Computed values

the reaction HfCpNCl* → HfNCl* + (Cp)* on Hf/N-terminated HfN(100) by rev-vdW-DF2 (remark: this method puts whole depositions too far uphill) -> reaction energy with each species adsorbed separately 0.53 eV
V2AlC [P63/mmc], interstitial N, most stable site, N next to 3 Al and 2 V, N taken from NH3 with release of H2 by r²SCAN+rVV10 on rescaled r²SCAN geometries (remark: not checked against measurements) -> energy of solution ΔE_sol (ZPE not included) 0.09 eV, solution energy including r2SCAN zero-point energy -0.32 eV
B-niobia, point defect Ag_i, best-case growth conditions for incorporation, μ_Ag = 0 eV with the elemental standard state as zero by r²SCAN with HSE06 band edges (remark: a lower state may be missing; not checked against measurements) -> formation energy in the +3 charge state with the Fermi level at the valence band maximum -3.82 eV, formation energy in the +2 charge state with the Fermi level at the valence band maximum -2.44 eV, formation energy in the +1 charge state with the Fermi level at the valence band maximum -0.96 eV, defect formation energy at mid-gap 1.07 eV
the aqueous cleavage of the Hf-O bond of Hf(OH)3-OAl(OH)2(H2O) (a cluster model of doped or mixed HfO2) by HCl, 3 further explicit waters, etchant at 1 mol/L, its parts already together, direct path with no adduct by ωB97M-V/SMD//B3LYP-D4 (remark: this method missed its lab check; includes the metal's uptake of water; the metal may hold too few waters; forms with a further bridge, which can be much lower, were left out) -> relative Gibbs energy of the pre-reactive complex (25 °C, separated reactants as zero) -103.6 kJ mol⁻¹, Gibbs free energy of the transition state (Hf–Cl formation, Hf–O cleavage) relative to the separated reactants at 25 °C -58.7 kJ mol⁻¹, relative Gibbs energy of the post-reaction complex (25 °C, separated reactants as zero) -99.1 kJ mol⁻¹
Si(110), with one H on each top Si atom, O atom (bonded to Ru, and to Si of the surface; one of 2 alike) of intact adsorbed RuO4, coverage 0.80 per nm² by PBEsol ΔSCF on r²SCAN+rVV10 geometries (remark: its lab check passed, but had no case like this; at best metastable, as a reacted form is lower; a bond of the surface opens; less sure, as electrons probably drifted into a level that the hole pulls down) -> E_B(O 1s) (adsorbate-free surface E_vac = 0, calibrated to one experimental line) 535.90 eV
SiH3SiH2 on Ru/Si-terminated RuSi(110) (CsCl type) with 14.4 Si/nm² precoverage, slab area 0.97 × 10⁻¹⁴ cm² per cell by RPBE//rev-vdW-DF2 (remark: the same calculation in rev-vdW-DF2 missed its lab check on clean surfaces; the surface itself rearranges; a bond is so stretched that an adsorbate may be little more than its pieces; an adsorbed state may be short-lived; the clean surface was searched harder than the layer) -> adsorption energy difference from the bare surface (positive if weaker) 1.49 eV
Zn_Ru at the Σ3 (111)[1-10] STGB in CsCl-type RuAl, solute coverage of one atom per 0.62 nm² by PBEsol (remark: not checked against measurements; a lower, rearranged form isn't counted; the fracture surfaces are metastable) -> Δ(2γ_int) per solute atom in the Rice-Wang model, solute at its most stable site on either fracture surface (negative = embrittling) -1.95 eV
polar o-ZrO2 with 6.25% of the cations replaced by Ba and 3.12% of the O sites left vacant as compensation, uniform cation-plane-crossing switching path through Pbcm (oxygen crosses), (001) film, ε_biax = +2%, one quasirandom Zr30Ba2O62 cell by HSE06 on r²SCAN+rVV10 geometries -> calculated bandgap energy (at the transition state) 4.8 eV
amorphous oxide with a metal composition of In:Ga:Zn = 3:2:1, O atom (bonded to 3 In and 1 Ga at 1.99 to 2.28 Å), undefected host, quenched structure no. 8 by HSE06 on r²SCAN geometries (remark: such values missed their lab check; a learned potential made the glass; the sign means little, as η is near 1) -> ¹⁷O quadrupole coupling C_Q (eQV_zz/h) -3.23 MHz
gallium zinc oxide (amorphous, 1 Ga per 1 Zn), Zn atom (neighbours O at 1.93, 1.97, 2.23 and 2.35 Å; H at 1.66 Å; nearest metal Ga at 2.76 Å; 1.66 Å from the defect) at interstitial H (charge -1; as H on metal; nearest metals Zn at 1.7 Å, Ga at 1.8 Å, Zn at 2.6 Å, Ga at 2.7 Å and Zn at 2.7 Å) by r2SCAN (remark: such values missed their lab check; a learned potential made the glass; usually not the lowest form at this charge) -> ⁶⁷Zn NQCC (C_Q) -22.7 MHz, asymmetry parameter of the nuclear quadrupole interaction 0.86
amorphous oxide with a metal composition of In:Ga:Zn = 3:1:1, O atom (bonded to 2 In and 1 Zn at 1.91 to 2.12 Å), undefected host, quenched structure no. 6 by HSE06 on r²SCAN geometries (remark: such values missed their lab check; a learned potential made the glass) -> ¹⁷O quadrupole coupling C_Q (eQV_zz/h) 4.52 MHz
solid Gd(thd)3(bipy), molecular crystal, sp. gr. P-1, Z(primitive) = 2, assumed isotypic with the Dy analogue by r²SCAN+rVV10//rev-vdW-DF2 (remark: the same calculation in rev-vdW-DF2 missed its lab check on differences between like compounds) -> electronic sublimation energy (no vibrational corrections) 217.3 kJ mol⁻¹, latent heat of sublimation at 298 K 213.0 kJ mol⁻¹
monoclinic HfO2 [P21/c], In on Hf's site next to In on Hf's site, charge -1, spin 1/2, about C1 symmetry, nucleus: Hf with 7 O at 2.04 to 2.22 Å, 2.12 Å from the atom with the most spin by DD-PBE0 on HSE06 geometries (remark: this charge is never the stable one) -> Voronoi spin population of the atom -0.013 electrons
gaseous SiF3(NH2), name: aminotrifluorosilane by binary-encounter-Bethe (BEB) theory on G0W0 levels//ωB97X-D3(BJ) (remark: not checked against measurements) -> electron-impact ionisation rate coefficient for Maxwellian electrons at kT = 2 eV 4.4e-17 m³/s, electron-impact ionisation rate coefficient for Maxwellian electrons at kT = 3 eV 5.3e-16 m³/s, electron-impact ionisation rate coefficient for Maxwellian electrons at kT = 5 eV 5e-15 m³/s, electron-impact ionisation rate coefficient for Maxwellian electrons at kT = 10 eV 3.7e-14 m³/s
β-Ga2O3 [C2/m], Fe on Ga's site next to In on Ga's site, charge +1, spin 2, on the Ga site with 6 O at a mean 2.00 Å and the Ga site with 6 O at a mean 2.00 Å, about C1 symmetry, nucleus: Fe with 6 O at 1.82 to 2.10 Å, part of the defect and with the most spin by DD-PBE0 on HSE06 geometries (remark: transition-metal guests' couplings missed their lab check; the ground state is unsure; the orbital term is left out, and may be large) -> isotropic component of the ⁵⁷Fe A tensor -17.3 MHz, anisotropic ⁵⁷Fe hyperfine coupling constant b (A∥ = a + 2b) 3.12 MHz
dissociation of adsorbed CH3CH(CH3)OH into adsorbed CH3CH(CH2)OH and H on the Ir(111) surface precovered with 1.9 MeCp ligands per nm², slab area 1.61 × 10⁻¹⁴ cm² per cell by harmonic transition-state theory on r²SCAN+rVV10//rev-vdW-DF2 (remark: the same calculation in rev-vdW-DF2 missed its lab check on clean surfaces' barriers; any barrier to entering the layer is left out; may be too fast, as any rise to the separated fragments isn't counted) -> log10(s_r) at 300 °C, with s_r the reactive sticking coefficient without blocking by the layer -2.8